First-principles data

TiHf2TaSe8 (space group P2/m), Bi substituting for Hf (site 1 of 2), 1 in 4 / SCAN+rVV10 / electronic DOS in a window of about ±0.4 eV centered on the Fermi energy 0.450 states/eV per atom
(100) orthorhombic ordered HgSe₀.₅Te₀.₅ surface (space group Pmn2₁), 9.0 Å slab / HSE06 hybrid DFT / ionization energy 5.6 eV
MgCuP (space group P63mc), (11-20) surface, 9.9 Å film / vdW-DF2 (remark: doubtful: the cells may differ in a second way, such as a distortion that only some of them made, so their differences needn't come from the stated change) / ionization energy 4.4 eV
monoclinic Ni₉Hf₂Mg (space group C2/m), Fe_Ni (site 2 of 3), 1 of 27 replaced / DFT (PBEsol) / electronic DOS in a window of about ±0.4 eV centered on the Fermi energy 0.961 states/eV per atom / electron spin polarization in an energy window around EF -13.69 % / total magnetization of the cell 5.932 μ_B / maximum local spin moment 2.763 μ_B